First-principles data

PBEsol gives Y3Mg2In (P4/mmm) (remark: without LO-TO splitting) a highest optical phonon frequency at Γ of 228 cm-1.
PBEsol gives SnGe5S2Te4 (Cm) (+2% uniaxial strain along [100], other dimensions held) (remark: without LO-TO splitting) a highest optical phonon frequency at Γ of 204 cm-1.
PET-OMAD-S (machine-learned potential) predicts that ordered Ga$_{0.25}$In$_{0.75}$As (P2/m, #10) (at 1.5 GPa) (remark: without LO-TO splitting) has a highest optical phonon frequency at Γ of 196 cm-1.
PBEsol predicts that HfZr3Ag2 (P4mm) (remark: without LO-TO splitting) has a highest optical phonon frequency at Γ of 203 cm-1.
r2SCAN predicts that IrAsTe (Pmn2$_{1}$, #31) (+2% biaxial strain in the (100) plane, other dimensions held) (remark: without LO-TO splitting) has a highest optical phonon frequency at Γ of 248 cm-1.
PBEsol gives ordered Mg$_{0.25}$Cd$_{0.75}$Se$_{0.75}$Te$_{0.25}$ (P3m1, #156) (remark: without LO-TO splitting) a highest optical phonon frequency at Γ of 279 cm-1.
PET-MAD-S 1.6 (machine-learned potential) gives LaAg$_{2}$Al$_{2}$ (I4/mmm, #139) (+0.75% biaxial strain in the (110) plane) (remark: doubtful: it relaxed to a cell whose proportions differ from the given one's by over 8%; without LO-TO splitting) a highest optical phonon frequency at Γ of 330 cm-1.
LDA+U gives Sc$_{2}$ZnSnO$_{6}$ (R3, #146) (remark: without LO-TO splitting) a highest optical phonon frequency at Γ of 652 cm-1.